bare Ge(111), with adatoms and rest atoms (2×2), surface Ge atom (bonded to 4 Ge; 1.4 Å below the surface's top heavy atom; one of 9 alike) by HSE06 ΔSCF on r2SCAN+rVV10 geometries (remark: the real surface's full reconstruction is left out; a 3p hole stands in for the 3d one) -> core-level Ge 3d5/2 binding energy (from the vacuum level, calibrated to one measured line) 33.60 eV, core-level Ge 3d5/2 binding-energy shift (relative to the substrate's own line) -0.23 eV